r²SCAN gives Ba2In2O5 (I-42m) an absolute value of the nuclear quadrupole coupling constant of indium of 225 MHz and a highest NQR transition frequency for In of 34.5 MHz. r²SCAN gives VPd8Cu2 (#12) an absolute value of the nuclear quadrupole coupling constant of copper of 2.92 MHz and a highest NQR transition frequency for Cu of 1.60 MHz. r2SCAN+rVV10 predicts that Cs3La3ZrSe8 (#166) has an absolute value of the nuclear quadrupole coupling constant of lanthanum of 33.4 MHz, a highest NQR transition frequency for La of 7.17 MHz, a principal EFG component Vzz at the Zr site of 0.56 ×10²¹ V/m², an asymmetry parameter of the electric field gradient at Zr of 0.00, an absolute value of the nuclear quadrupole coupling constant of zirconium of 2.38 MHz and a highest NQR transition frequency for Zr of 0.714 MHz. r2SCAN+rVV10 gives KLaTeSe (#160) an absolute value of the nuclear quadrupole coupling constant of lanthanum of 16.5 MHz, a highest NQR transition frequency for La of 3.53 MHz, a principal EFG component Vzz at the Te site of 1.77 ×10²¹ V/m², an asymmetry parameter of the electric field gradient at Te of 0.00, a principal EFG component Vzz at the Se site of -0.195 ×10²¹ V/m² and an asymmetry parameter of the electric field gradient at Se of 0.00.